Simulation summary

Formula & Symmetry & System & Theory & Remark & Result \\
\hline
amorphous Ga-Zn oxide (Ga:Zn = 1:2) & - & Zn atom (bonded to 4 O at 1.88 to 1.99 Å), defect-free, quenched sample 2 & DFT (r2SCAN) & such values missed their lab check; a learned potential made the glass & ⁶⁷Zn NQCC (C_Q) 26.9 MHz; asymmetry parameter η of the electric field gradient tensor 0.67 \\
gaseous Y(SiH3)3 & - & name: tris(silyl)yttrium & ωB97M-V without VV10//ωB97X-D3(BJ) & - & net dipole moment 2.46 D \\
4H-silicon carbide & - & nearest-neighbor C_i–N_i pair, 4H polytype, charge +1, Cs symmetry, local vibrational mode: the 2nd highest of 5 & RPBE at r2SCAN's lattice & - & vibrational frequency in the harmonic approximation 1366 cm⁻¹ \\
hexagonal cadmium sulphide & P63mc & I1-type BSF on (0001), ε⊥ = −3% (tension positive), energies as enthalpies at the resulting constant normal stress, period 49 Å & HSE06 on r2SCAN geometries & not checked against measurements & computed BGN 0.016 eV; valence band maximum relative to that of the perfect crystal 0.006 eV; conduction-band-edge shift with respect to the defect-free crystal, ΔE_CBM -0.010 eV; computed band gap of the perfect crystal 2.278 eV \\
SiH3SiHSiH3 adsorbed on Ni-terminated δ-Ni2Si(100) (axes b < a < c) & - & - & rev-vdW-DF2 & a bond is so stretched that an adsorbate may be little more than its pieces; some starts fell apart, so it may be short-lived & Bader net charge Q_ads 0.39 e; Δφ on adsorption at 1.05 nm² per adsorbate -0.08 eV; largest harmonic frequency of the adsorbed species 2132 cm⁻¹ \\
bare GaAs(110) surface & - & reaction Be (adatom) + Ga (top layer) → Be (top layer) + Ga (adatom) (an adatom's exchange into the top layer), 1.35 nm² simulation cell & ωB97M-V//r2SCAN+rVV10 & not checked against measurements & E_rxn -0.88 eV \\
a-Al2O3 with OH coverage of 7.2 nm⁻² & - & O atom (in CHO2; bonded to C, and to Al of the surface) of reacted HCOOH (split into CHO2 (on Al) and H (on O)), θ = 0.90 nm⁻² & PBEsol ΔSCF on r2SCAN+rVV10 geometries & not checked against measurements; one small patch, and a learned potential made the glass; the surface is metastable, as it has a lower form; other products may be lower & chemical shift ΔEb of the oxygen 1s binding energy relative to oxygen bonded to carbon in HCOOH vapour -1.18 eV \\
Cu & Fm-3m & cleavage through a sheet of Sn on Cu sites in the (111) plane, 4.52 Sn per nm² or 1 per 4 primitive cells of the plane, neutral cell, cut between atomic planes 2.06 Å apart & DFT (r2SCAN) & this method missed its lab check & relaxed ΔW_sep per Sn atom (bulk-to-surface E_seg, negative if embrittling) -1.62 eV; relative change in relaxed cleavage energy compared with the pristine crystal -37.4 % \\
HfZrO4 & Pc & Al on Hf's site next to a vacancy of O, polar orthorhombic phase, Hf and Zr in alternate (001) planes, charge 0, spin 1/2, on the O site with 2 Hf and 2 Zr at a mean 2.19 Å, about C1 symmetry, nucleus: Hf with 6 O at 2.03 to 2.21 Å, with the most spin & r2SCAN on HSE06 geometries & - & spin density integrated over the atom's Voronoi cell 0.263 electrons \\
gas-phase dissociation Ir(MeCp)(chd)⁺ → Ir(chd) + MeCp⁺ & - & chd: 1,3-cyclohexadiene & ωB97M-V//ωB97X-D3(BJ) & not checked against measurements; a ground state's spin is unsure & ΔE of dissociation at 0 K 6.93 eV \\
P-substituted 2H-WS2 (P63/mmc, 6.25% of the S sublattice, 2.3×10²¹ dopants/cm³) & - & bulk layered compound, periodic impurities in the neutral charge state, lattice vectors from r2SCAN+rVV10 before doping, SOC off & r2SCAN on r2SCAN+rVV10 geometries & not checked against measurements & EF depth below EV (undoped host in the RBA, same hole density p) 0.729 eV; N(EF) of the undoped host with rigid bands at the same hole concentration 9.6e+21 per eV per cm³ \\
Mo(CH3)Br3 on Mo(110) & - & - & rev-vdW-DF2 & some starts fell apart, so it may be short-lived & Bader net charge Q_ads -1.45 e; Δφ on adsorption at 1.12 nm² per adsorbate -0.62 eV; largest harmonic frequency of the adsorbed species 2980 cm⁻¹ \\
gaseous HCNH⁻ & - & singlet, anion of: iminomethyl radical & ωB97X-D3(BJ) & - & ZPE correction 0.694 eV \\
gas-phase reaction [La(OMe)3]2 → 2 La(OMe)3 & - & - & ωB97M-V//PBE0-D3(BJ) & not checked against measurements & reaction enthalpy for dissociation at 298 K 207.7 kJ mol⁻¹; Gibbs free energy change of the reaction at 298 K and 1 bar 153 kJ mol⁻¹; Gibbs free energy change of the reaction at 500 K and 1 bar 113 kJ mol⁻¹; Gibbs free energy change of the reaction at 700 K and 1 bar 73 kJ mol⁻¹ \\
S + Ta system (two neutral atoms in free space) & - & pair energy minus the sum of the isolated-atom energies, lowest state found & scalar-relativistic CCSD(T) & not checked against measurements; lacks spin-orbit coupling, which matters here & V(r = 1.6 Å) 3.064 eV; V(r = 1.8 Å) -3.309 eV; V(r = 2 Å) -5.457 eV \\
a shorted capacitor of polar (Pca21) Hf0.5Zr0.5O2 (001) between IrAl(110) electrodes & - & 8 cation planes thick, ordered alloy, CsCl-type IrAl strained to fit the film, abrupt single-domain model, polarization counted from cubic fluorite, at the interface that the polarization points away from & r2SCAN+rVV10 & not checked against measurements & N_contacts/A for Zr(film)–Al(electrode) 5.0 per nm²; d_min(Zr_film–Al_electrode) 2.94 Å; average Zr–Al contact length (Zr in the film, Al in the electrode) 3.14 Å; N_contacts/A for Hf(film)–Al(electrode) 6.3 per nm²; d_min(Hf_film–Al_electrode) 2.97 Å; average Hf–Al contact length (Hf in the film, Al in the electrode) 3.24 Å \\
process e⁻ + CF3CH2OCF2CHF2 → CHF2CF2OCH2 + CF3⁻ (dissociative attachment, gas phase) & - & parent molecule: 1,1,2,2-tetrafluoroethyl 2,2,2-trifluoroethyl ether & ωB97M-V//ωB97X-D3(BJ) & not checked against measurements & thermochemical threshold Eth(0 K) 2.30 eV \\
amorphous In-Ga-Zn oxide (In:Ga:Zn = 5:1:6) & - & In atom (bonded to 5 O and 1 H; to 6 O without the defect; 2.30 Å from the defect) at an O vacancy holding one H (charge +1; as H on metal; the missing O was bonded to 4 In; nearest metals In at 1.9 Å, In at 2.3 Å, In at 2.3 Å, In at 2.4 Å and In at 3.8 Å) & DFT (r2SCAN) & such values missed their lab check, which had only other elements; a learned potential made the glass & ¹¹⁵In quadrupolar coupling constant C_Q -264 MHz; asymmetry parameter η of the electric field gradient tensor 0.53 \\
HfO2 & Pca21 & interstitial H next to interstitial H, in its lowest form at each charge & DD-r2SCAN & not checked against measurements & ε(0/-2) − Ev 4.51 eV; pressure dependence of the (0/-2) level above EV, d(ET − EV)/dP 4 meV/GPa; d[EC − ε(0/-2)]/dP 7 meV/GPa \\
α-quartz silica & - & nearest-neighbor Ga_Si–P_Si pair, q = 0 & DFT (r2SCAN) & - & net Bader charge of one oxygen atom located 2.9 Å from the centre of the defect -1.49 e; net Bader charge of one oxygen atom located 3.1 Å from the centre of the defect -1.62 e; net Bader charge of one silicon atom located 3.4 Å from the centre of the defect 3.26 e; net Bader charge of one silicon atom located 3.5 Å from the centre of the defect 3.25 e; net Bader charge of one silicon atom located 3.8 Å from the centre of the defect 3.26 e; net Bader charge of one silicon atom located 3.9 Å from the centre of the defect 3.25 e \\
adsorbed Al(CH3)2F on Al/Ni-terminated NiAl(110) & - & - & RPBE//rev-vdW-DF2 & the same calculation in rev-vdW-DF2 missed its lab check & adsorption energy E_ads (negative = bound) -0.48 eV; energy of formation from Al(s), CH4(g), HF(g) and H2(g) -0.45 eV \\
Sc + Rh system (two neutral atoms in free space) & - & pair energy minus the sum of the isolated-atom energies, lowest state found & scalar-relativistic Hartree-Fock & not checked against measurements & V(r = 0.25 Å) 9793.0 eV; V(r = 0.3 Å) 6537.6 eV; V(r = 0.35 Å) 4387.9 eV; V(r = 0.4 Å) 3059.9 eV; V(r = 0.45 Å) 2205.6 eV; V(r = 0.5 Å) 1627.0 eV \\
hcp Ru(0001) with one adsorbed Cl atom per cell & - & 101 Å² surface cell & DFT (r2SCAN) & not checked against measurements & share of surface-reflected electrons that conserve k∥ 0.89; fraction of electrons reflected into a different band 0.18 \\
In-Ga-O in the amorphous phase (In:Ga at. ratio 3:1) & - & 54 In atoms, defect-free quenched configuration #3 & DFT (r2SCAN) & not checked against measurements; a learned potential made the glass & atom-to-atom spread (1σ) of the initial-state In 1s shift 0.26 eV; most negative In 1s core-level binding-energy shift from the average (initial-state approximation) -0.79 eV; highest initial-state In 1s binding energy minus the mean for the same atoms 0.42 eV \\
fluorinated β-Ga2O3(010), with 11.6 F per nm² & - & ligand transfer F* + AlCl(CH3)2 → Cl* + AlF(CH3)2, which hands Cl to a top Ga atom (originally bonded to 3 F and 2 O; already with 1 Cl in place of as many F), 1.37 nm² cell & r2SCAN+rVV10 & the surface is metastable, as it has a lower form & interatomic Cl-Ga distance in the activated complex (bond made by the reaction) 2.27 Å; interatomic Al-F distance in the activated complex (bond made by the reaction) 1.76 Å; interatomic Al-Cl distance in the activated complex (bond cleaved by the reaction) 2.86 Å; lower bound on the imaginary-mode wavenumber of the transition state 154 cm⁻¹ \\
the reaction cyclo[CCCH2CH2CCHCH2CH]* → cyclo[CCCH2CHCCHCH2CH]* + H* on Ir(111) & - & - & harmonic transition-state theory on rev-vdW-DF2 & this method missed its lab check on barriers & log₁₀ of the forward rate constant kf (s⁻¹) at 200 °C 6.7; log₁₀ of the forward rate constant kf (s⁻¹) at 300 °C 7.8; log₁₀ of the forward rate constant kf (s⁻¹) at 400 °C 8.6; log10 of the reverse rate constant in s⁻¹ at 300 °C, per site at unit coverages 7.2 \\
a Ge dangling bond (backed by two Si and one Ge) near the interface of SiO2 on relaxed Si0.25Ge0.75(001) & - & 0.9 Å into the Si0.25Ge0.75 from interface 1, total charge 0, reaction: Ge• + H2 → Ge-H + H & HISS + transition-state theory with a kT/h prefactor & one path at one site in one model; the released atom ends up bonded, not free; the same calculation in HSE06 missed its lab check & log10 of the ZPE-corrected forward rate constant in s⁻¹ at 125 °C 2.8; log10 of the ZPE-corrected forward rate constant in s⁻¹ at 400 °C 7.2 \\
(La,Al):ZrO2, tetragonal P42/nmc, 6.25% La plus 6.25% Al cation-site substitution with compensating vacancies on 3.12% of O sites & - & stress-free, Zr28La2Al2O62 SQS supercell, one configuration & HSE06 on r2SCAN+rVV10 geometries & not checked against measurements; the polar phase is strongly distorted; the tetragonal cell is distorted, and is tetragonal only on average & offset of the highest occupied level from that of the polar Pca2_1 phase, aligned at the anions -0.14 eV; ΔE_CBM vs polar Pca21 phase (anion alignment) 0.03 eV \\
an O vacancy near the interface of Al2O3 on Si(001) & - & 4.3 Å into the amorphous Al2O3 from interface 1, the upper (001) face of Si against Al2O3, at a site bonded to 3 Al & hybrid DFT (HSE06) & one site in one model; one charge is only metastable; includes a wider rearrangement of the stack; not converged with the cell's size; an unsure charge correction; a lower structure may be missing; this method missed its lab check; includes rebonding & vertical CTL (+1 → +2) referenced to the Si VBM 0.00 eV; structural relaxation energy after vertical charging, q = +1 to q = +2 2.05 eV; mass-weighted structural difference between the equilibrium geometries in charge states +2 and +1 17.6 amu^½ Å \\
gas-phase dissociation ZnEt(tBu) → ZnEt + tBu & - & - & B2GP-PLYP-D3(BJ)//ωB97X-D3(BJ) & not checked against measurements & ΔE_diss(0 K) 2.46 eV \\
amorphous InGaZnO_x (In/Ga/Zn molar ratio 1/1/2) & - & O atom (neighbours Zn at 1.92 Å (which has 4 O), Zn at 1.97 Å (6 O), In at 2.12 Å (5 O), Ga at 2.17 Å (6 O); 2.95 Å from the defect) at an O vacancy (charge 0; the missing O was bonded to 1 In, 1 Ga and 2 Zn; nearest metals Zn at 1.8 Å, Ga at 2.1 Å, In at 2.5 Å, Zn at 2.6 Å and Zn at 2.9 Å) & r2SCAN with half a core hole & such values missed their lab check; a learned potential made the glass & O K-edge XAS onset shift vs. the same atom in the defect-free structure -0.91 eV; shift in the center of gravity of the O K-edge absorption relative to the same atom without the defect -0.06 eV \\
amorphous InGaZnO_x (In/Ga/Zn molar ratio 3/1/1) & - & In atom (bonded to 5 O at 2.09 to 2.25 Å), defect-free quenched configuration #3 & DFT (r2SCAN) & such values missed their lab check, which had only other elements; a learned potential made the glass & ¹¹⁵In quadrupolar coupling constant C_Q -192 MHz; asymmetry parameter η of the electric field gradient tensor 0.84 \\